First-principles data

La$_3$AlSe$_2$ (Immm) was studied in r2SCAN+rVV10, where its interband ε2 (3 eV) equals 4.8 and its interband ε2 (5 eV) equals 6.0.
MgBi$_2$ (C2/m) was studied in r2SCAN+rVV10, where its interband ε2 (0.5 eV) equals 57, its interband ε2 (0.75 eV) equals 47, its interband ε2 (1 eV) equals 37, its interband ε2 (1.25 eV) equals 29, its interband ε2 (1.5 eV) equals 19 and its interband ε2 (2 eV) equals 15.
Ti$_2$CoRh (P4/mmm) was studied in r²SCAN, where its interband ε2 (3 eV) equals 22 and its interband ε2 (5 eV) equals 12.
Within r2SCAN+rVV10, BaPd2Bi2 (P4/nmm) is found to have an interband ε2 (0.5 eV) of 81, an interband ε2 (0.75 eV) of 38, an interband ε2 (1 eV) of 28, an interband ε2 (1.25 eV) of 18, an interband ε2 (1.5 eV) of 12 and an interband ε2 (2 eV) of 6.7.
La$_4$AsTe$_2$S (P2/m) was studied in r2SCAN+rVV10, where its interband ε2 (0.5 eV) equals 49, its interband ε2 (0.75 eV) equals 21, its interband ε2 (1 eV) equals 17, its interband ε2 (1.25 eV) equals 6.7, its interband ε2 (1.5 eV) equals 3.4 and its interband ε2 (2 eV) equals 2.0.
Hf2MnZn (P4/mmm) was studied in r²SCAN, where its interband ε2 (3 eV) equals 15 and its interband ε2 (5 eV) equals 9.4.
Within r²SCAN, CaMgAgGe$_2$ (I$\bar{4}$m2) is found to have an interband ε2 (0.5 eV) of 10, an interband ε2 (0.75 eV) of 6.3, an interband ε2 (1 eV) of 5.6, an interband ε2 (1.25 eV) of 8.8, an interband ε2 (1.5 eV) of 12 and an interband ε2 (2 eV) of 18.
ScPd$_2$In$_7$ (I4/mmm) was studied in r²SCAN, where its interband ε2 (0.5 eV) equals 68, its interband ε2 (0.75 eV) equals 43, its interband ε2 (1 eV) equals 36, its interband ε2 (1.25 eV) equals 31, its interband ε2 (1.5 eV) equals 33 and its interband ε2 (2 eV) equals 27.
BaScPd2Ga2 (P-3m1) was studied in r²SCAN, where its interband ε2 (0.5 eV) equals 67, its interband ε2 (0.75 eV) equals 35, its interband ε2 (1 eV) equals 18, its interband ε2 (1.25 eV) equals 19, its interband ε2 (1.5 eV) equals 15 and its interband ε2 (2 eV) equals 12.
Mg$_2$Au$_2$Bi (P4/mbm) was studied in r²SCAN, where its interband ε2 (0.5 eV) equals 76, its interband ε2 (0.75 eV) equals 53, its interband ε2 (1 eV) equals 26, its interband ε2 (1.25 eV) equals 16, its interband ε2 (1.5 eV) equals 15 and its interband ε2 (2 eV) equals 31.
Within r²SCAN, Mg$_2$SbN (R$\bar{3}$m) is found to have an interband ε2 (3 eV) of 5.2 and an interband ε2 (5 eV) of 11.
Within r²SCAN, Ba$_3$Al$_3$Si$_2$ (Cmcm) is found to have an interband ε2 (3 eV) of 14 and an interband ε2 (5 eV) of 6.6.
Within r²SCAN, Hf$_2$TaAl (P4/mmm) is found to have an interband ε2 (0.5 eV) of 50, an interband ε2 (0.75 eV) of 43, an interband ε2 (1 eV) of 42, an interband ε2 (1.25 eV) of 34, an interband ε2 (1.5 eV) of 31 and an interband ε2 (2 eV) of 21.
Ba$_3$MgGa$_4$ (Pmmn) was studied in r²SCAN, where its interband ε2 (0.5 eV) equals 20, its interband ε2 (0.75 eV) equals 20, its interband ε2 (1 eV) equals 26, its interband ε2 (1.25 eV) equals 27, its interband ε2 (1.5 eV) equals 25 and its interband ε2 (2 eV) equals 21.
TiPd$_{14}$Cu (P4/mmm) was studied in r²SCAN, where its interband ε2 (3 eV) equals 12 and its interband ε2 (5 eV) equals 5.6.
Within r²SCAN, Cu3Ge (I4/mmm) is found to have an interband ε2 (0.5 eV) of 106, an interband ε2 (0.75 eV) of 62, an interband ε2 (1 eV) of 28, an interband ε2 (1.25 eV) of 16, an interband ε2 (1.5 eV) of 15 and an interband ε2 (2 eV) of 10.
NiIrIn$_2$ (P4/mmm) was studied in r²SCAN, where its interband ε2 (3 eV) equals 11 and its interband ε2 (5 eV) equals 10.
Ru$_2$InSn (Fm$\bar{3}$m) was studied in r²SCAN, where its interband ε2 (3 eV) equals 13 and its interband ε2 (5 eV) equals 6.8.
Sr$_2$AlIrO$_6$ (Fm$\bar{3}$m) was studied in r²SCAN, where its interband ε2 (0.5 eV) equals 1.3, its interband ε2 (0.75 eV) equals 20, its interband ε2 (1 eV) equals 8.5, its interband ε2 (1.25 eV) equals 0.32, its interband ε2 (1.5 eV) equals 0.14 and its interband ε2 (2 eV) equals 0.46.
Within r²SCAN, Ni6Pd2N (Fm-3m) is found to have an interband ε2 (0.5 eV) of 101, an interband ε2 (0.75 eV) of 61, an interband ε2 (1 eV) of 50, an interband ε2 (1.25 eV) of 39, an interband ε2 (1.5 eV) of 35 and an interband ε2 (2 eV) of 23.
Ba$_3$Ag$_2$Al$_4$ (C2/m) was studied in r²SCAN, where its interband ε2 (0.5 eV) equals 35, its interband ε2 (0.75 eV) equals 32, its interband ε2 (1 eV) equals 28, its interband ε2 (1.25 eV) equals 19, its interband ε2 (1.5 eV) equals 16 and its interband ε2 (2 eV) equals 15.
Within r²SCAN, Ta$_7$B$_4$C$_4$ (Immm) is found to have an interband ε2 (0.5 eV) of 45, an interband ε2 (0.75 eV) of 32, an interband ε2 (1 eV) of 28, an interband ε2 (1.25 eV) of 24, an interband ε2 (1.5 eV) of 23 and an interband ε2 (2 eV) of 31.
Within r²SCAN, RuIrCu (P4/nmm) is found to have an interband ε2 (0.5 eV) of 129, an interband ε2 (0.75 eV) of 88, an interband ε2 (1 eV) of 66, an interband ε2 (1.25 eV) of 63, an interband ε2 (1.5 eV) of 55 and an interband ε2 (2 eV) of 40.
DyAl (Pm$\bar{3}$m) was studied in r²SCAN, where its interband ε2 (3 eV) equals 17 and its interband ε2 (5 eV) equals 4.7.
Within r²SCAN, Nb$_2$PdIn (Pmma) is found to have an interband ε2 (3 eV) of 16 and an interband ε2 (5 eV) of 11.
Within r2SCAN+U, CaFeO3 (Pnma) is found to have an interband ε2 (0.5 eV) of 4.0, an interband ε2 (0.75 eV) of 4.5, an interband ε2 (1 eV) of 6.7, an interband ε2 (1.25 eV) of 8.9, an interband ε2 (1.5 eV) of 6.8 and an interband ε2 (2 eV) of 4.6.
YCo$_2$As$_2$ (I4/mmm) was studied in r²SCAN, where its interband ε2 (0.5 eV) equals 21, its interband ε2 (0.75 eV) equals 27, its interband ε2 (1 eV) equals 25, its interband ε2 (1.25 eV) equals 21, its interband ε2 (1.5 eV) equals 21 and its interband ε2 (2 eV) equals 14.
BiCu$_3$Ni$_4$O$_{12}$ (Im$\bar{3}$) was studied in r2SCAN+U, where its interband ε2 (3 eV) equals 6.9 and its interband ε2 (5 eV) equals 3.6.
Sc$_3$Mg$_2$Ir (Cmmm) was studied in r²SCAN, where its interband ε2 (3 eV) equals 9.0 and its interband ε2 (5 eV) equals 7.6.
Mg$_3$Al (I4/mmm) was studied in r²SCAN, where its interband ε2 (0.5 eV) equals 56, its interband ε2 (0.75 eV) equals 58, its interband ε2 (1 eV) equals 61, its interband ε2 (1.25 eV) equals 56, its interband ε2 (1.5 eV) equals 31 and its interband ε2 (2 eV) equals 14.
Within r²SCAN, Pd$_4$Au$_3$Al$_2$ (C2/m) is found to have an interband ε2 (0.5 eV) of 66, an interband ε2 (0.75 eV) of 38, an interband ε2 (1 eV) of 24, an interband ε2 (1.25 eV) of 17, an interband ε2 (1.5 eV) of 18 and an interband ε2 (2 eV) of 13.
Within r²SCAN, Ba$_4$Sc$_3$UO$_{12}$ (Im$\bar{3}$m) is found to have an interband ε2 (3 eV) of 1.3 and an interband ε2 (5 eV) of 1.2.